Simulation summary

| Crystal | Symmetry | Theory | Real part of the relative permittivity at 633 nm | Imaginary part of the dielectric function at 633 nm |
|---|---|---|---|---|
| RuAgZn2 | P4/mmm | r²SCAN | 2.3 | 15 |
| Pt5Cu2In | Pbam, #55 | r²SCAN | -14 | 23 |
| MgHf | P-3m1 | r²SCAN | -6.8 | 26 |
| Nb3VC2As2 | P3m1, #156 | r²SCAN | 0.25 | 23 |
| AuAl | P21/m, #11 | r²SCAN | -0.74 | 26 |
| Li8PbSn2 | R-3m | r²SCAN | 1.6 | 12 |
| HfTi2NiIr2Al3 | Amm2, #38 | r²SCAN | 2.8 | 26 |
| Cu4Zn3Ga | P4/mmm, #123 | r²SCAN | -2.7 | 7.6 |
| AlB2 | P6/mmm, #191 | r²SCAN | -10 | 3.5 |
| PdAu6Zn5 | Cmmm | r²SCAN | -12 | 9.1 |
| LaRhN3 | Cmmm, #65 | r²SCAN | 4.9 | 13 |
| Sr2Pd4Bi3As | P-4m2, #115 | r²SCAN | -6.1 | 8.2 |
| Ni4Ga3 | R-3, #148 | r²SCAN | -4.0 | 11 |
| Y6GeSi2Se3 | C2/m | r²SCAN | 4.6 | 10 |
| YNi2Te3 | P21/m, #11 | r²SCAN | 3.0 | 6.2 |
| Y6AuP2Se3 | C2/m, #12 | r²SCAN | 0.55 | 5.0 |